Simulation summary

With DFT (r2SCAN), we obtain for CaMg2S3 (Immm) a frequency of the lowest Γ-point optical mode (negative values denote imaginary frequencies) of 132.3 cm-1, an orientation-averaged phonon thermal conductivity at 300 K of 4.752 W/(m·K) and a Tr(κL)/3 at 300 K with zero isotopic mass variance of 4.824 W/(m·K).